DFT results

According to r²SCAN, P substituting for N (site 1 of 4) in ScAlN2 in C2/m (1 in 16) has a substitution energy of 4.26 eV.
According to r²SCAN+SOC, the (001) surface of TaSn in P213 (13.5 Å film) has an electron work function of 4.20 eV.
At the PBEsol level, a (101) film of Ca3W2N6 (about 8 Å thick (on the ordered crystal's own axes), with As for the outermost N) shows an E_vac − E_VBM of 4.95 eV.
At the LDA level, an I dopant on a S site (site 2 of 3) in Pb8S7Se in Cmmm, No. 65 (1 in 14) (remark: doubtful) shows a substitution energy of 0.55 eV.
According to r²SCAN, the (100) surface of LaScRhSi2 in I-4m2, No. 119 (4.2 Å film) has a surface energy σ of 1.35 J/m^2.
According to PBEsol+DMFT, a neutral Sb-on-Fe antisite in Ca3Fe3Si2SbO14 in P321, No. 150 (46-atom cell) (remark: not the ground state) has a largest long-lived d-shell local moment in the paramagnetic state of 4.761 μB and a max. d-shell μ_inst of 4.784 μB.
At the HSE06 level, a sheet of VMn3Te8 in R-3m (1 layer) (remark: doubtful: it includes the strain energy of another functional's geometry) shows a ΔH_f of -0.37 eV atom⁻¹.
At the r²SCAN+SOC level, a Hf dopant on a Nb site (3-fold site) in Nb3GaC2 in P63/mmc, No. 194 (1 in 24) (remark: doubtful: it includes the strain energy of another functional's geometry) shows a substitution energy of -0.47 eV.
According to HSE06, Ru2Co3Ni in P3m1, No. 156 has a maximum spin magnetic moment on a single atom of 2.168 μB.
According to rVV10, a neutral missing N atom (site 3 of 8) in In4GaAl3N8 in Cm, No. 8 (32-atom cell) has a calculated widest gap in the density of states around E_F of 1.303 eV and a calculated energy separation between the highest filled and lowest empty states of 0.000 eV.
At the HSE06 level, LiCd2GaSe4 in I-42m, No. 121 shows a conduction-band effective mass of 0.17 mₑ.
According to PBEsol, the (100) surface of GdCuS2 in P21/c (12.5 Å film) has a surface energy σ of 1.01 J/m^2.
At the MS1 level, a Bi dopant on a Mg site in ringwoodite (Mg2SiO4) (25% Bi) shows a net μ_spin per cell of 1 μB and a maximum spin magnetic moment on a single atom of 0.338 μB.
At the HSE06 level, the (100) surface of ZrSnS4 in P21 (18.7 Å film) shows a calculated E_g^dir of 1.437 eV.
According to SCAN+rVV10, the (11-20) surface of KN3 in R-3m, No. 166 (6.2 Å film) has an E_vac − E_VBM of 4.83 eV.
According to r²SCAN+D3(BJ)-ATM+SOC, a sheet of W2S3Te in Cm, No. 8 (1 layer) (remark: doubtful: it includes the strain energy of another functional's geometry) has a ΔH_f of -0.65 eV atom⁻¹.
According to r²SCAN+rVV10, Cr substituting for Mg in MgO in Fm-3m (1 in 27) has a net μ_spin per cell of 4 μB and a maximum spin magnetic moment on a single atom of 3.312 μB.
At the PBEsol level, Fe3Pt5 in P2/m shows a lattice parameter a of 5.384 Å, a cell length b of 3.819 Å and a lattice constant c of 5.398 Å.
At the HSE06 level, KYTe2 in R-3m, No. 166 shows a calculated widest gap in the density of states around E_F of 2.027 eV and a calculated energy separation between the highest filled and lowest empty states of 2.027 eV.
At the r²SCAN level, a Pb dopant on a Sc site in ScF3 in Pm-3m, No. 221 (1 in 8) shows a net μ_spin per cell of 1 μB and a maximum spin magnetic moment on a single atom of 0.266 μB.
According to PBEsol, a Ce dopant on a Ta site in AlB2-type TaB2 in P6/mmm, No. 191 (25% Ce) has an average DOS within approximately ±0.4 eV of the Fermi level of 0.403 states/eV per atom.
At the HSE06 level, Ga substituting for Ca in CaAl2O4 in P21/m (1 in 4) (remark: doubtful: it includes the strain energy of another functional's geometry) shows a substitution energy of 5.54 eV.
At the optB88-vdW level, the (010) surface of GeSiC in Cm, No. 8 (9.9 Å film) (remark: doubtful: the cells may differ in a second way, such as a distortion that only some of them made, so their differences needn't come from the stated change) shows an average DOS within approximately ±0.2 eV of the Fermi level of 0.166 states/eV per atom.
According to vdW-DF-cx, a (11-20) film of CaCu2Al (about 10 Å thick) has an average DOS within approximately ±0.2 eV of the Fermi level of 0.551 states/eV per atom.
According to PET-MAD-S 1.6 (machine-learned potential), Ru5Ir4 in I4/mmm, No. 139 has a stiffness matrix element C44 of 210.8 GPa, a ν_VRH of 0.238, a polycrystalline longitudinal sound velocity of 5.377 km/s, a v_t (polycrystal) of 3.154 km/s and a Θ_D (elastic) of 433.0 K.
At the PBEsol level, a Mo dopant on a Ge site in Ni2Ge in P63/mmc, No. 194 (1 in 12) shows an average DOS within approximately ±0.4 eV of the Fermi level of 0.616 states/eV per atom.
At the HLE17 level, a S dopant on an O site (next to 1 V) in CaV2O5 in Pmmn, No. 59 (1 in 20) (remark: not the ground state) shows a net μ_spin per cell of 8.002 μB and a maximum spin magnetic moment on a single atom of 1.220 μB.
At the HSE06 level, the (11-20) surface of Zr2PbC in P63/mmc (5.1 Å film) (remark: doubtful) shows an average DOS within approximately ±0.2 eV of the Fermi level of 0.483 states/eV per atom.
At the MACE-MPA-0 (machine-learned potential) level, a neutral missing S atom (site 2 of 3) in Na5InS4 in P21/m, No. 11 (40-atom cell, from the pure elements) shows an energy of formation of 2.64 eV.
At the PBEsol level, NbRhSb in F-43m, No. 216 shows a magnetic moment of 0.19 μ_B/atom.
According to HSEsol, gamma-CuTi-type TiAg has an average DOS within approximately ±0.4 eV of the Fermi level of 0.338 states/eV per atom.
At the r²SCAN level, a Pt dopant on a Pd site (site 1 of 3) in Ca6Pd5 in C2/m, No. 12 (1 in 15) shows a substitution energy of -0.75 eV.